DFT results

* β-Si3N4(0001) (NH2: 6.0 nm⁻², NH: 6.0 nm⁻²), band of the rock of CH3 bonded to Si (mixed with the antisymmetric Si-C stretch of CH3 bonded to Si; the 2nd highest in wavenumber of 3 such; 2 modes per cell) at the reacting site after the step N-H* + SiMe3Cl → N-SiMe3* + HCl, 1.5 nm² surface cell: rev-vdW-DF2 (remark: not checked against measurements; the product may have lower forms) IR band intensity per simulation cell (electric field along the surface normal) 3.2 km/mol
* hydroxylated α-Al2O3(0001) (15.3 bridging OH/nm²), band of the Mo-O stretch of O bonded to Al and Mo (one mode per cell) at the reacting site before the step O-H* + O-MoF5* → (O)2MoF4* + HF (earlier: MoF6 binds at O-H and loses F as HF), 1.4 nm² surface cell: DFT (PBEsol) (remark: not checked against measurements) IR band intensity per simulation cell (electric field along the surface normal) 150 km/mol
* Si(100)-(2×1):H,OH (one of each per dimer, OH at the same end of every dimer in a row), band of the Mo-O stretch of O bonded to Mo and Si (mixed with the Si-O stretch of O bonded to Mo and Si; motion of the slab's own bonds; one mode per cell) at the reacting site after the step O-H* + MoO2Cl2 → O-MoO2Cl* + HCl, 1.2 nm² surface cell: DFT (PBEsol) (remark: not checked against measurements; the product may have lower forms; rough, from few k-points) IR intensity per cell summed over both in-plane directions 31 km/mol
* amorphous SiO2 with 4.1 OH per nm², band of the O-H stretch of hydrogen-bonded OH bonded to Si (the highest in wavenumber of 3 such; one mode per cell) at the reacting site after the step O-H* + SiMe3(NMe2) → O-SiMe2(NMe2)* + CH4, 1.5 nm² cell: DFT (PBEsol) (remark: not checked against measurements; one small patch, and a learned potential made the glass; the product may have lower forms) IR band intensity per simulation cell (electric field along the surface normal) 13 km/mol
* Ge(100)-(2×1), with one OH and one H on each dimer, and every OH on the same side of the row, band of the Ge-O stretch of OH bonded to Ge (one mode per cell) at the reacting site after the step O-H* + Hf(NMe2)4 → O-Hf(NMe2)3* + HNMe2, 1.3 nm² cell: DFT (PBEsol) (remark: not checked against measurements; the product may have lower forms; rough, from few k-points) IR intensity per cell summed over both in-plane directions 22 km/mol
* hydroxylated β-Ga2O3(010), with 5.8 terminal OH and 5.8 bridging OH per nm², band of the bend of OH bonded to two Ga (mixed with the bend of OH bonded to Ga; the 5th highest in wavenumber of 6 such; 5 modes per cell), 1.4 nm² cell: r2SCAN+rVV10 (remark: not checked against measurements; noisy force constants) IR band intensity per simulation cell (electric field along the surface normal) 27 km/mol
* otherwise H-saturated 4H-SiC(11-20) surface, band of the Si-H stretch of SiH bonded to three C (the higher in wavenumber of 2 such; 2 modes per cell) at the reacting site after the step SiH4(g) → SiH3* + H* (at two bonded surface atoms (bare Si and bare C)), 1.1 nm² surface cell: DFT (PBEsol) (remark: not checked against measurements; the product may have lower forms; rough, from few k-points) IR intensity per cell summed over both in-plane directions 130 km/mol
* bare Ru(0001), band of the C-H stretch of CH3 bonded to N (the 5th highest in wavenumber of 5 such; one mode per cell) at the reacting site after the step Hf(NMe2)4 → Hf(NMe2)3* + NMe2*, 1.0 nm² cell: rev-vdW-DF2 (remark: not checked against measurements; the product may have lower forms) IR band intensity per simulation cell (electric field along the surface normal) 0.4 km/mol
* hydroxylated monoclinic HfO2(001), with 7.6 bridging OH per nm², band of the skeletal bend at Hf bonded to three Cl and three O (mixed with the bend of OH bonded to three Hf; antisymmetric Hf-O stretch of O bonded to three Hf; one mode per cell) at the reacting site after the step O-H* + HfCl4 → O-HfCl3* + HCl, 1.1 nm² cell: r2SCAN+rVV10 (remark: not checked against measurements; the product may have lower forms; less sure, as it couples to atoms that were held) IR band intensity per simulation cell (electric field along the surface normal) 7.3 km/mol